Simulation summary

second intermediate in the aqueous cleavage of the W-N bond of WO2(OH)-NHWO2OH (a cluster model of the oxidised surface of a nitride of W) by HO2⁻ (keeping its O-O bond), 3 further explicit waters, etchant at 1 mol/L, a path on which the metal first binds the new group; at this point: with the bond whole and a new group other than water on the metal / B3LYP-D4/C-PCM / W–N distance to the leaving group 2.161 angstrom
transition state in the aqueous cleavage of the W-N bond of WO2(OH)-NHWO2OH (a cluster model of the oxidised surface of a nitride of W) by acid hydrolysis with H3O⁺, 3 further explicit waters, etchant at 1 mol/L, hydrolysis; at this point: W-N breaks / B3LYP-D4/C-PCM / W–N distance to the leaving group 2.974 angstrom / imaginary-mode frequency ν_i (magnitude) 52 cm-1